First-principles data

Ni2ZnGeO5 in C2, #5 was studied in r2SCAN+U, where its largest atomic moment equals 1.68 μB, its magnetisation equals 0.07 T and its lead of parallel spins over the best other order equals -57 meV per magnetic atom.

Within r2SCAN, Zr2WCrB2N2 in Amm2 (no spin) is found to have a shear modulus of 195 GPa and a Young's modulus of 477 GPa.

VFeS2 in C2/c, #15 was studied in r2SCAN+rVV10, where its largest atomic moment equals 3.26 μB and its magnetisation equals 0.00 T.

Within r2SCAN, HfMo2Mn in P1 (remark: the magnetic order is undecided) is found to have a largest atomic moment of 4.14 μB, a magnetisation of 0.00 T, a size of the spin polarisation at Fermi level of 0.00 % and a lead of parallel spins over the best other order of -221 meV per magnetic atom.

Within r2SCAN, Ag2InAlO4 in C2/m is found to have a formation energy of -1.66 eV/atom.

TaSbAs in C2/m, #12 was studied in r2SCAN, where its formation energy equals -0.29 eV/atom.

Al2AgCr in P4/nmm, #129 was studied in r2SCAN, where its formation energy equals -0.10 eV/atom.

Pt2F7 in C2/c was studied in r2SCAN+rVV10, where its net magnetic moment equals 0.00 μB/atom.